First-principles data

Crystal & Case & Theory & Remark & Result \\
\hline
adsorbed NH$_{3}$ on the (111) surface of copper & slab area 0.9 × 10⁻¹⁴ cm² per cell & optB88-vdW//rev-vdW-DF2 & - & average chemisorption or physisorption energy per adsorbate at 1.1 per nm², negative if bound -0.68 eV; average chemisorption or physisorption energy per adsorbate at 2.2 per nm², negative if bound -0.60 eV; average chemisorption or physisorption energy per adsorbate at 3.3 per nm², negative if bound -0.52 eV; average chemisorption or physisorption energy per adsorbate at 4.4 per nm², negative if bound -0.48 eV; average chemisorption or physisorption energy per adsorbate at 6.7 per nm², negative if bound -0.32 eV \\
an adlayer of CO on Al/Co-terminated CoAl(110) & 0.91 nm² cell & optB88-vdW//rev-vdW-DF2 & not checked against measurements; the program warned about an electronic state & average chemisorption or physisorption energy per adsorbate at 4.4 per nm², negative if bound -2.23 eV \\
CO adsorbed on Al-terminated γ-TiAl(110) & slab area 1.37 × 10⁻¹⁴ cm² per cell & optB88-vdW//rev-vdW-DF2 & not checked against measurements & average chemisorption or physisorption energy per adsorbate at 10.2 per nm², negative if bound -1.14 eV; average chemisorption or physisorption energy per adsorbate at 13.1 per nm², negative if bound -0.98 eV; average chemisorption or physisorption energy per adsorbate at 16.1 per nm², negative if bound -0.86 eV; average chemisorption or physisorption energy per adsorbate at 17.5 per nm², negative if bound -0.80 eV \\
adsorbed CH$_{3}$ on the (111) surface of iridium & slab area 1.03 × 10⁻¹⁴ cm² per cell & RPBE//rev-vdW-DF2 & - & average chemisorption or physisorption energy per adsorbate at 1.0 per nm², negative if bound -1.69 eV; average chemisorption or physisorption energy per adsorbate at 3.9 per nm², negative if bound -1.68 eV; average chemisorption or physisorption energy per adsorbate at 5.8 per nm², negative if bound -1.59 eV; average chemisorption or physisorption energy per adsorbate at 7.8 per nm², negative if bound -1.48 eV; average chemisorption or physisorption energy per adsorbate at 8.7 per nm², negative if bound -1.33 eV; average chemisorption or physisorption energy per adsorbate at 9.7 per nm², negative if bound -1.19 eV \\
1,3-cyclohexadiene adsorbed on Rh(111) & 1.01 nm² cell, chd: 1,3-cyclohexadiene & r2SCAN+rVV10//rev-vdW-DF2 & not checked against measurements; the slab's lower magnetic state isn't used & average chemisorption or physisorption energy per adsorbate at 1.0 per nm², negative if bound -2.81 eV; average chemisorption or physisorption energy per adsorbate at 2.0 per nm², negative if bound -2.62 eV; average chemisorption or physisorption energy per adsorbate at 3.0 per nm², negative if bound -2.53 eV \\
adlayer of iPr-dad on Ni(111) & 1.32 nm² cell, iPr-dad: 1,4-diisopropyl-1,4-diazabutadiene & RPBE//rev-vdW-DF2 & not checked against measurements & average chemisorption or physisorption energy per adsorbate at 0.8 per nm², negative if bound -0.11 eV; average chemisorption or physisorption energy per adsorbate at 1.5 per nm², negative if bound 0.22 eV; average chemisorption or physisorption energy per adsorbate at 2.3 per nm², negative if bound 1.37 eV \\
adsorbed CH$_{3}$ on the (10$\bar{1}$5) surface of ruthenium & slab area 1.35 × 10⁻¹⁴ cm² per cell & RPBE//rev-vdW-DF2 & - & average chemisorption or physisorption energy per adsorbate at 10.3 per nm², negative if bound -1.27 eV; average chemisorption or physisorption energy per adsorbate at 11.1 per nm², negative if bound -1.19 eV \\
overlayer of NH$_{3}$ on the Si-terminated hexagonal MoSi$_{2}$(10$\bar{1}$1) surface & slab area 1.07 × 10⁻¹⁴ cm² per cell & optB88-vdW//rev-vdW-DF2 & not checked against measurements; at best metastable in rev-vdW-DF2 & average chemisorption or physisorption energy per adsorbate at 3.7 per nm², negative if bound -0.45 eV \\
adlayer of iPr-dad on Si-terminated NiSi2(111) & 1.54 nm² cell, iPr-dad: 1,4-diisopropyl-1,4-diazabutadiene & r2SCAN+rVV10//rev-vdW-DF2 & not checked against measurements; the surface itself rearranges; a forced packing, past saturation & average chemisorption or physisorption energy per adsorbate at 2.6 per nm², negative if bound -1.31 eV; average chemisorption or physisorption energy per adsorbate at 3.3 per nm², negative if bound 0.21 eV \\
CoSi$_{2}$(110) slab with Co/Si termination and a CH$_{3}$ adsorbate layer & slab area 1.21 × 10⁻¹⁴ cm² per cell & rev-vdW-DF2 & not checked against measurements & average chemisorption or physisorption energy per adsorbate at 0.8 per nm², negative if bound -2.29 eV; average chemisorption or physisorption energy per adsorbate at 3.3 per nm², negative if bound -2.26 eV; average chemisorption or physisorption energy per adsorbate at 4.9 per nm², negative if bound -2.26 eV; average chemisorption or physisorption energy per adsorbate at 6.6 per nm², negative if bound -2.18 eV; average chemisorption or physisorption energy per adsorbate at 8.2 per nm², negative if bound -2.09 eV; average chemisorption or physisorption energy per adsorbate at 9.9 per nm², negative if bound -1.97 eV \\
NiAl(110) slab with Al/Ni termination and a CH$_{3}$ adsorbate layer & slab area 0.94 × 10⁻¹⁴ cm² per cell & r2SCAN+rVV10//rev-vdW-DF2 & not checked against measurements; a forced packing, past saturation & average chemisorption or physisorption energy per adsorbate at 11.7 per nm², negative if bound -1.26 eV \\
an adlayer of CO on W(110) & 1.14 nm² cell & RPBE//rev-vdW-DF2 & - & average chemisorption or physisorption energy per adsorbate at 14.1 per nm², negative if bound -1.16 eV \\
an adlayer of CH3 on Al-terminated Al3Ta(110) & 1.4 nm² cell & rev-vdW-DF2 & not checked against measurements & average chemisorption or physisorption energy per adsorbate at 0.7 per nm², negative if bound -2.13 eV; average chemisorption or physisorption energy per adsorbate at 2.9 per nm², negative if bound -2.06 eV; average chemisorption or physisorption energy per adsorbate at 4.3 per nm², negative if bound -2.02 eV; average chemisorption or physisorption energy per adsorbate at 5.7 per nm², negative if bound -1.96 eV; average chemisorption or physisorption energy per adsorbate at 7.2 per nm², negative if bound -1.90 eV; average chemisorption or physisorption energy per adsorbate at 8.6 per nm², negative if bound -1.81 eV \\
an adlayer of NO on Ru/Si-terminated CsCl-type RuSi(110) & 0.97 nm² cell & rev-vdW-DF2 & not checked against measurements; at best metastable in rev-vdW-DF2; lies above a mixture of thinner and denser layers in rev-vdW-DF2 & average chemisorption or physisorption energy per adsorbate at 13.4 per nm², negative if bound -0.96 eV; average chemisorption or physisorption energy per adsorbate at 14.4 per nm², negative if bound -0.95 eV \\
adsorbed NO on the (111) surface of platinum & slab area 1.29 × 10⁻¹⁴ cm² per cell & optB88-vdW//rev-vdW-DF2 & a forced packing, past saturation & average chemisorption or physisorption energy per adsorbate at 13.2 per nm², negative if bound -1.22 eV; average chemisorption or physisorption energy per adsorbate at 14.8 per nm², negative if bound -0.89 eV \\
adlayer of cod on Al-terminated θ-CuAl2(001) & 1.46 nm² cell, cod: 1,5-cyclooctadiene & r2SCAN+rVV10//rev-vdW-DF2 & not checked against measurements; lies above a mixture of thinner and denser layers in rev-vdW-DF2 & average chemisorption or physisorption energy per adsorbate at 1.4 per nm², negative if bound -1.56 eV; average chemisorption or physisorption energy per adsorbate at 2.1 per nm², negative if bound -1.57 eV \\
adsorbed CH$_{3}$ on the (111) surface of molybdenum & slab area 1.2 × 10⁻¹⁴ cm² per cell & r2SCAN+rVV10//rev-vdW-DF2 & at best metastable in rev-vdW-DF2 & average chemisorption or physisorption energy per adsorbate at 11.6 per nm², negative if bound -1.79 eV \\
CO-covered Si-terminated C54-TiSi$_{2}$(111) & slab area 1.36 × 10⁻¹⁴ cm² per cell & optB88-vdW//rev-vdW-DF2 & not checked against measurements; the surface itself rearranges & average chemisorption or physisorption energy per adsorbate at 8.8 per nm², negative if bound -0.80 eV; average chemisorption or physisorption energy per adsorbate at 11.0 per nm², negative if bound -0.71 eV; average chemisorption or physisorption energy per adsorbate at 13.2 per nm², negative if bound -0.61 eV \\
adlayer of CH$_{3}$ on the Si-terminated (011) surface of MnP-type RhSi (lattice parameters b < a < c) & slab area 1.58 × 10⁻¹⁴ cm² per cell & rev-vdW-DF2 & not checked against measurements; a forced packing, past saturation & average chemisorption or physisorption energy per adsorbate at 11.4 per nm², negative if bound -1.71 eV \\
TiN(100) slab with N/Ti termination and a NO adsorbate layer & slab area 1.07 × 10⁻¹⁴ cm² per cell & rev-vdW-DF2 & not checked against measurements; a forced packing, past saturation & average chemisorption or physisorption energy per adsorbate at 17.7 per nm², negative if bound -1.15 eV \\
adlayer of tmeda on Ni/Si-terminated NiSi(111) & 1.16 nm² cell, tmeda: tetramethylethylenediamine & r2SCAN+rVV10//rev-vdW-DF2 & not checked against measurements & average chemisorption or physisorption energy per adsorbate at 0.9 per nm², negative if bound -1.98 eV; average chemisorption or physisorption energy per adsorbate at 1.7 per nm², negative if bound -1.58 eV; average chemisorption or physisorption energy per adsorbate at 2.6 per nm², negative if bound -1.47 eV \\
overlayer of CH$_{3}$ on Si-terminated HfSi(210) (b < c < a setting) & slab area 1.07 × 10⁻¹⁴ cm² per cell & rev-vdW-DF2 & not checked against measurements & average chemisorption or physisorption energy per adsorbate at 0.9 per nm², negative if bound -1.97 eV; average chemisorption or physisorption energy per adsorbate at 1.9 per nm², negative if bound -1.91 eV; average chemisorption or physisorption energy per adsorbate at 3.7 per nm², negative if bound -1.95 eV; average chemisorption or physisorption energy per adsorbate at 5.6 per nm², negative if bound -1.95 eV; average chemisorption or physisorption energy per adsorbate at 7.5 per nm², negative if bound -1.90 eV; average chemisorption or physisorption energy per adsorbate at 9.4 per nm², negative if bound -1.75 eV \\